At the LAK on r²SCAN geometries level, an O atom (bonded to 1 In and 2 Ga; 2.88 Å from the defect) at an O vacancy (charge +2; the missing O was bonded to 3 In and 1 Ga; nearest metals Ga at 2.2 Å, In at 2.2 Å, In at 2.3 Å, In at 2.6 Å and Ga at 3.4 Å) in InGaZnO4 with an amorphous structure (remark: such values missed their lab check; a learned potential made the glass) shows a quadrupole coupling C_Q of ¹⁷O of 5.81 MHz.
According to LAK on r²SCAN geometries, an O atom (bonded to 2 Ga and 1 Zn; 3.03 Å from the defect) at interstitial H (charge -1; as H on metal; nearest metals Zn at 1.7 Å, In at 1.9 Å, Zn at 2.8 Å, Zn at 2.9 Å and Zn at 3.2 Å) in amorphous multicomponent oxide with In, Ga and Zn cations in a mole ratio of 1:3:6 (remark: such values missed their lab check; a learned potential made the glass; usually not the lowest form at this charge) has a quadrupole coupling C_Q of ¹⁷O of 3.63 MHz.
At the LAK on r²SCAN geometries level, an O atom (bonded to 3 In and 1 Ga; 2.93 Å from the defect) at an O vacancy holding one H (charge +1; as H on metal; the missing O was bonded to 2 In and 1 Ga; nearest metals Ga at 1.8 Å, In at 2.6 Å, In at 2.6 Å, Ga at 2.9 Å and In at 3.6 Å) in amorphous indium gallium oxide with an atomic In:Ga ratio of 3:1 (remark: such values missed their lab check; a learned potential made the glass) shows a quadrupole coupling C_Q of ¹⁷O of 4.53 MHz.
According to HSE06 on r²SCAN geometries, an O atom (bonded to 3 In and 1 Zn at 1.92 to 2.28 Å) in amorphous multicomponent oxide with In, Ga and Zn cations in a mole ratio of 2:1:1 (quenched, defect-free, sample ID 1) (remark: such values missed their lab check; a learned potential made the glass) has a quadrupole coupling C_Q of ¹⁷O of 1.83 MHz.
According to LAK on r²SCAN geometries, an O atom (neighbours In at 2.02 Å (which has 6 O), In at 2.15 Å (7 O), In at 2.16 Å (5 O), In at 2.30 Å (4 O); 3.28 Å from the defect) at an O vacancy holding one H (charge -1; as H on metal; the missing O was bonded to 3 In and 1 Ga; nearest metals In at 2.0 Å, Ga at 2.1 Å, In at 2.2 Å, In at 2.4 Å and Ga at 3.2 Å) in amorphous indium gallium oxide with an atomic In:Ga ratio of 1:1 (remark: such values missed their lab check; a learned potential made the glass; it may ionize in a larger cell; metals trap two of the electrons, and in HSE06 such forms are almost never as stable as charge +1; the sign means little, as η is near 1) has a quadrupole coupling C_Q of ¹⁷O of -2.20 MHz and a field-gradient asymmetry η of 0.84.
According to r2SCAN, an O atom (bonded to 4 Zn at 1.90 to 2.10 Å) in amorphous In-Zn oxide (In:Zn = 1:1) (defect-free, quenched sample 1) (remark: such values missed their lab check; a learned potential made the glass) has a quadrupole coupling C_Q of ¹⁷O of -1.94 MHz and a field-gradient asymmetry η of 0.88.
According to HSE06 on r²SCAN geometries, an O atom (bonded to 2 In and 1 Ga; to 2 In, 1 Ga and 1 Zn without the defect; 2.85 Å from the defect) at interstitial H (charge +1; as a hydroxyl; nearest metals Zn at 2.4 Å, Zn at 2.5 Å, Ga at 2.6 Å, Zn at 2.7 Å and In at 2.7 Å) in amorphous multicomponent oxide with In, Ga and Zn cations in a mole ratio of 1:3:2 (remark: such values missed their lab check; a learned potential made the glass) has a quadrupole coupling C_Q of ¹⁷O of 4.00 MHz.
At the HSE06 on r²SCAN geometries level, an O atom (bonded to 2 Ga and 2 Zn at 1.89 to 2.25 Å) in amorphous gallium zinc oxide with an atomic Ga:Zn ratio of 1:2 (quenched, defect-free, sample ID 2) (remark: such values missed their lab check; a learned potential made the glass; the sign means little, as η is near 1) shows a quadrupole coupling C_Q of ¹⁷O of -3.46 MHz.
At the r2SCAN level, an O atom (bonded to 1 In, 1 Ga and 2 Zn; 2.56 Å from the defect) at an O vacancy (charge 0; the missing O was bonded to 3 In and 1 Zn; nearest metals In at 1.9 Å, In at 2.0 Å, In at 2.4 Å, Zn at 2.7 Å and Ga at 3.6 Å) in amorphous In-Ga-Zn oxide (In:Ga:Zn = 4:1:1) (remark: such values missed their lab check; a learned potential made the glass; it may ionize in a larger cell) shows a quadrupole coupling C_Q of ¹⁷O of -3.08 MHz and a field-gradient asymmetry η of 0.46.
According to r2SCAN, an O atom (bonded to 1 In and 4 Zn; to 1 In and 3 Zn without the defect; 3.77 Å from the defect) at an O vacancy holding one H (charge +1; as H on metal; the missing O was bonded to 2 In and 2 Zn; nearest metals In at 2.1 Å, Zn at 2.2 Å, In at 2.5 Å, Zn at 2.7 Å and Zn at 2.7 Å) in amorphous indium zinc oxide with an atomic In:Zn ratio of 1:3 (remark: such values missed their lab check; a learned potential made the glass) has a quadrupole coupling C_Q of ¹⁷O of 3.60 MHz and a field-gradient asymmetry η of 0.55.
According to HSE06 on r²SCAN geometries, an O atom (bonded to 2 In, 1 Ga and 1 Zn; 2.90 Å from the defect) (the lower in coupling of 2 such) at an O vacancy holding one H (charge +1; as H on metal; the missing O was bonded to 2 In and 2 Zn; nearest metals Zn at 1.8 Å, Zn at 1.9 Å, In at 2.2 Å, In at 2.6 Å and Ga at 3.4 Å) in amorphous multicomponent oxide with In, Ga and Zn cations in a mole ratio of 2:1:2 (remark: such values missed their lab check; a learned potential made the glass; the sign means little, as η is near 1) has a quadrupole coupling C_Q of ¹⁷O of -3.18 MHz.
At the r2SCAN level, an O atom (bonded to 2 In and 1 Zn; to 2 In and 2 Zn without the defect; 2.70 Å from the defect) at interstitial H (charge -1; as H on metal; nearest metals Zn at 1.6 Å, Zn at 1.7 Å, Zn at 2.7 Å, Zn at 2.7 Å and Zn at 2.8 Å) in amorphous indium zinc oxide with an atomic In:Zn ratio of 1:5 (remark: such values missed their lab check; a learned potential made the glass; usually not the lowest form at this charge; the sign means little, as η is near 1) shows a quadrupole coupling C_Q of ¹⁷O of 4.41 MHz and a field-gradient asymmetry η of 0.90.
According to r2SCAN, an O atom (bonded to 1 In and 3 Zn at 1.92 to 2.15 Å) in amorphous multicomponent oxide with In, Ga and Zn cations in a mole ratio of 3:1:1 (quenched, defect-free, sample ID 1) (remark: such values missed their lab check; a learned potential made the glass) has a quadrupole coupling C_Q of ¹⁷O of -3.46 MHz and a field-gradient asymmetry η of 0.33.
According to r2SCAN, an O atom (bonded to 1 In, 2 Ga and 1 Zn; 3.95 Å from the defect) at interstitial H (charge +1; as a hydroxyl; nearest metals In at 2.5 Å, In at 2.7 Å, Ga at 3.0 Å, In at 3.2 Å and In at 3.3 Å) in amorphous In-Ga-Zn oxide (In:Ga:Zn = 1:4:1) (remark: such values missed their lab check; a learned potential made the glass) has a quadrupole coupling C_Q of ¹⁷O of 2.29 MHz and a field-gradient asymmetry η of 0.26.
According to r2SCAN, an O atom (bonded to 2 In and 2 Zn; 3.54 Å from the defect) at interstitial H (charge +1; as a hydroxyl; nearest metals Zn at 2.5 Å, In at 2.6 Å, Ga at 2.6 Å, In at 3.3 Å and Ga at 3.4 Å) in amorphous multicomponent oxide with In, Ga and Zn cations in a mole ratio of 4:2:3 (remark: such values missed their lab check; a learned potential made the glass; includes a lasting rearrangement of the glass) has a quadrupole coupling C_Q of ¹⁷O of 2.28 MHz and a field-gradient asymmetry η of 0.09.
At the LAK on r²SCAN geometries level, an O atom (bonded to 1 In, 1 Ga and 2 Zn at 1.95 to 2.16 Å) in amorphous multicomponent oxide with In, Ga and Zn cations in a mole ratio of 1:1:2 (quenched, defect-free, sample ID 4) (remark: such values missed their lab check; a learned potential made the glass) shows a quadrupole coupling C_Q of ¹⁷O of -2.07 MHz.
According to HSE06 on r²SCAN geometries, an O atom (neighbours Zn at 1.99 Å (which has 4 O), In at 2.13 Å (5 O), In at 2.15 Å (5 O), In at 2.19 Å (5 O); 2.43 Å from the defect) at an O vacancy holding one H (charge +1; as H on metal; the missing O was bonded to 3 In and 1 Zn; nearest metals In at 2.0 Å, In at 2.4 Å, In at 2.5 Å, Zn at 2.9 Å and In at 3.4 Å) in amorphous In-Ga-Zn oxide (In:Ga:Zn = 5:1:3) (remark: such values missed their lab check; a learned potential made the glass; the structure isn't a minimum in HSE06; the sign means little, as η is near 1) has a quadrupole coupling C_Q of ¹⁷O of -1.47 MHz and a field-gradient asymmetry η of 0.97.
At the r2SCAN level, an O atom (bonded to 1 In, 1 Ga and 1 Zn; 3.49 Å from the defect) at interstitial H (charge -1; as a hydroxyl; nearest metals Ga at 2.5 Å, Ga at 2.6 Å, Zn at 2.6 Å, In at 2.8 Å and Ga at 2.8 Å) in amorphous In-Ga-Zn oxide (In:Ga:Zn = 1:2:1) (remark: such values missed their lab check; a learned potential made the glass; it may ionize in a larger cell; metals trap two of the electrons, and in HSE06 such forms are almost never as stable as charge +1) shows a quadrupole coupling C_Q of ¹⁷O of 5.35 MHz and a field-gradient asymmetry η of 0.16.
According to LAK on r²SCAN geometries, an O atom (bonded to 2 In and 3 Zn; 3.24 Å from the defect) at interstitial H (charge +1; as a hydroxyl; nearest metals Zn at 2.4 Å, Zn at 2.5 Å, In at 2.6 Å, In at 2.7 Å and In at 2.9 Å) in amorphous indium zinc oxide with an atomic In:Zn ratio of 2:1 (remark: such values missed their lab check; a learned potential made the glass) has a quadrupole coupling C_Q of ¹⁷O of -1.25 MHz.
According to LAK on r²SCAN geometries, an O atom (bonded to 3 Ga; 2.60 Å from the defect) at interstitial H (charge -1; as H on metal; nearest metals Zn at 1.7 Å, Zn at 1.8 Å, Ga at 2.5 Å, Zn at 3.1 Å and Ga at 3.3 Å) in amorphous gallium zinc oxide with an atomic Ga:Zn ratio of 1:1 (remark: such values missed their lab check; a learned potential made the glass; usually not the lowest form at this charge) has a quadrupole coupling C_Q of ¹⁷O of 5.74 MHz.
At the LAK on r²SCAN geometries level, an O atom (bonded to 3 In and 1 Zn; 3.27 Å from the defect) at an O vacancy (charge 0; the missing O was bonded to 1 In and 3 Zn; nearest metals In at 1.3 Å, Zn at 1.7 Å, Zn at 2.4 Å, Zn at 2.6 Å and Zn at 3.5 Å) in amorphous indium zinc oxide with an atomic In:Zn ratio of 1:2 (remark: such values missed their lab check; a learned potential made the glass) shows a quadrupole coupling C_Q of ¹⁷O of -1.42 MHz.
According to LAK on r²SCAN geometries, an O atom (bonded to 2 In and 2 Zn; 3.24 Å from the defect) at an O vacancy holding one H (charge +1; as H on metal; the missing O was bonded to 2 In and 2 Zn; nearest metals Zn at 1.9 Å, In at 2.0 Å, In at 2.2 Å, Zn at 2.4 Å and Zn at 3.0 Å) in amorphous multicomponent oxide with In, Ga and Zn cations in a mole ratio of 5:1:6 (remark: such values missed their lab check; a learned potential made the glass) has a quadrupole coupling C_Q of ¹⁷O of 2.77 MHz.
According to r2SCAN, an O atom (bonded to 2 In and 1 Zn; to 2 In and 2 Zn without the defect; 2.73 Å from the defect) at an O vacancy holding two H (charge 0; as two H on metals; the missing O was bonded to 1 In, 1 Ga and 2 Zn; nearest metals Ga at 1.9 Å, Zn at 2.1 Å, Zn at 2.1 Å, In at 2.4 Å and Zn at 3.3 Å) in amorphous multicomponent oxide with In, Ga and Zn cations in a mole ratio of 2:1:3 (remark: such values missed their lab check; a learned potential made the glass) has a quadrupole coupling C_Q of ¹⁷O of 4.96 MHz and a field-gradient asymmetry η of 0.15.
According to r2SCAN, an O atom (neighbours Ga at 1.86 Å (which has 4 O), Zn at 2.07 Å (4 O), Zn at 2.09 Å (4 O), In at 2.19 Å (5 O); 2.15 Å from the defect) at an O vacancy (charge 0; the missing O was bonded to 1 In, 1 Ga and 1 Zn; nearest metals In at 1.9 Å, Zn at 2.0 Å, Ga at 2.0 Å, Zn at 3.2 Å and Zn at 3.3 Å) in amorphous multicomponent oxide with In, Ga and Zn cations in a mole ratio of 1:1:4 (remark: such values missed their lab check; a learned potential made the glass; it may ionize in a larger cell) has a quadrupole coupling C_Q of ¹⁷O of -3.13 MHz and a field-gradient asymmetry η of 0.54.